a-SiCN:H (39 at.% H, Si36N22C28H54), one NO molecule, most stable location in one simulation box, center-to-nearest-atom distance in undisturbed glass: 2.31 Å, shortest contact: N···H 2.27 Å / rev-vdW-DF2 on r2SCAN+rVV10 geometries (remark: not checked against measurements; the glass is a bond-switching model; the search can miss sites where the gas takes an electron or reacts) / solution energy (from the free gas, negative if bound): -0.24 eV
molybdenum (Im-3m, #229), interstitial chlorine, most stable configuration, Cl chemical potential from HCl (reactant) and H2 (product) / PBEsol on rescaled r2SCAN geometries (remark: not checked against measurements) / solution energy (without zero-point energy): 6.72 eV / solution energy (with zero-point energy from r2SCAN): 6.75 eV
additional ruthenium atom in the amorphous Ru72B28 matrix, initially placed in the largest voids and relaxed, averaged over sites / r2SCAN meta-GGA (remark: not checked against measurements; a learned potential made the glass) / solution energy (against bulk Ru): 0.82 eV
ruthenium monoaluminide (Pm-3m, #221), ruthenium-site platinum, element-rich limits at μi = μi(pure element) or where a vacancy formation energy reaches zero, other compounds neglected / optB86b-vdW on r2SCAN geometries (remark: not checked against measurements) / solution energy (Ru-rich, Pt from bulk Pt): -1.38 eV / solution energy (Al-rich, Pt from bulk Pt): -2.64 eV
palladium (Fm-3m, #225), interstitial nitrogen, most stable site with zero-point energy, N next to 6 Pd, N taken from NH3 with release of H2 / r2SCAN meta-GGA (remark: this method missed its lab check on heats of solution; run without spin, though r2SCAN would give the crystal moments) / solution energy (with zero-point energy): 1.86 eV
additional manganese atom in the amorphous SiO2 matrix, q = +3, EF = Eg/2 above the VBM, average of the lowest-energy sites of all cells / PBEsol on r2SCAN geometries (remark: not checked against measurements; a learned potential made the glass) / solution energy (against bulk Mn): 7.09 eV / solution energy (against a free Mn atom): 2.54 eV
rhodium monosilicide (Pnma, #62), hydrogen trapped by the silicon vacancy, H coordinated by 3 Rh, vacancy formation energy included, H referenced to H2 gas and removed Si to elemental Si / r2SCAN meta-GGA (remark: not checked against measurements) / solution energy (without zero-point energy): 2.58 eV / solution energy (with zero-point energy): 2.60 eV
Ti2N (P42/mnm), Ni on N's site / PBEsol on r2SCAN geometries (remark: not checked against measurements) / solution energy (against bulk Ni and N2): 6.40 eV
interstitial La impurity in hydrogenated silicon nitride dielectric (amorphous SiN:H, [H] = 20 at.%), q = +1, EF = Eg/2 above the VBM, average of the lowest-energy sites of all cells / PBEsol on r2SCAN geometries (remark: not checked against measurements; the glass is a bond-switching model; the guest binds to a flaw of the glass in some cells; this method may prefer other sites) / solution energy (against bulk La): -2.95 eV / solution energy (against a free La atom): -7.69 eV
an extra Pb atom in amorphous Al2O3, charge 0, mean over cells' lowest sites / HSE06 on r2SCAN geometries (remark: not checked against measurements; a learned potential made the glass; charge or spin leaves the guest in some cells) / solution energy (against a free Pb atom): 0.71 eV
hydrogenated amorphous silicon nitride (SiN:H) with 20% H (modelled as Si44N62H26), one CH4 molecule, at one cell's lowest site, centred 1.91 Å from the nearest atom of the undisturbed glass, closest contact H to H 1.91 Å / rev-vdW-DF2 on r2SCAN+rVV10 geometries (remark: not checked against measurements; the glass is a bond-switching model) / solution energy (from the free gas, negative if bound): 0.64 eV
single Cd atom inserted into an organosilicate glass network (SiCOH) with a 2:3 ratio of methyl groups to Si atoms, charge state q = 0, lowest-energy site per supercell, averaged over supercells / DD-PBE0 on r2SCAN geometries (remark: not checked against measurements; the glass is a bond-switching model) / solution energy (against a free Cd atom): 0.18 eV
zirconium mononitride (Fm-3m, #225), zirconium-site tungsten / PBEsol on r2SCAN geometries (remark: not checked against measurements) / solution energy (against bulk W and bulk Zr): 3.78 eV
additional scandium atom in the amorphous Al2O3 matrix, charge state q = 0, lowest-energy site per supercell, averaged over supercells / PBEsol on r2SCAN geometries (remark: not checked against measurements; a learned potential made the glass; charge or spin leaves the guest in some cells; the glass settled further in some cells; this method may prefer other sites) / solution energy (against bulk Sc): 0.49 eV / solution energy (against a free Sc atom): -4.05 eV
phosphosilicate glass with one P to eight Si (modelled as Si32P4O74), one He atom, at one cell's lowest site, centred 3.04 Å from the nearest atom of the undisturbed glass, closest contact He to O 3.08 Å / PBE0-D3(BJ) on r2SCAN+rVV10 geometries (remark: not checked against measurements; the glass is a bond-switching model) / solution energy (from the free gas, negative if bound): -0.05 eV
an extra In atom in organosilicate glass (SiCOH) with two methyl groups to three Si, charge 0, mean over cells' lowest sites / r2SCAN+rVV10 on r2SCAN geometries (remark: not checked against measurements; the glass is a bond-switching model) / solution energy (against bulk In): 2.12 eV / solution energy (against a free In atom): -0.53 eV